DFT results

At the PBEsol ΔSCF on r²SCAN geometries level, a H$_{i}$-H$_{i}$ pair in molybdenite (MoS$_2$) (P6$_3$/mmc, #194) (2H polytype, at the measured lattice, charge 0, atom: S with 3 Mo at 2.38 to 2.40 Å, 2.2 Å from the defect) (remark: such values missed their lab check, which had only other elements) shows a binding-energy shift of the S 2p photoemission peak from its position in the defect-free material of 0.06 eV. According to r²SCAN ΔSCF, Se$_{S}$ in 2H-WS$_2$ (2H polytype, at the measured lattice, charge 0, atom: S with 3 W at 2.40 Å, 3.4 Å from the defect) (remark: such values missed their lab check, which had only other elements) has a binding-energy shift of the S 2p photoemission peak from its position in the defect-free material of 0.02 eV, an initial-state contribution to the S 2p core-level shift relative to the perfect crystal of 0.02 eV and a core-hole screening component of the sulfur 2p XPS chemical shift vs. the defect-free crystal of 0.00 eV.